compound & space group & system & method & remark & relaxed work of separation W_sep (both surfaces combined) [J/m²] \\
\hline
cubic Ir (iridium) & Fm-3m & cleavage fracture on a (111) plane decorated with Ag_Ir substitutional defects, 3.91 Ag per nm² or 1 per 4 primitive cells of the plane, neutral cell, cut between atomic planes 2.22 Å apart & r2SCAN+rVV10 on r2SCAN geometries & not checked against measurements & 5.14 \\